{"compound": "HoZn", "space_group": "Pm-3m, #221", "method": "DFT (r2SCAN)", "superconducting critical temperature Tc at μ* = 0.10 without 4f magnetic moments [K]": 3.4, "superconducting critical temperature Tc at μ* = 0.16 without 4f magnetic moments [K]": 1.6}